crystal, symmetry, method, theoretical band gap [eV]
BaCaTi2O6, "Amm2, No. 38", HSE06 hybrid DFT, 3.78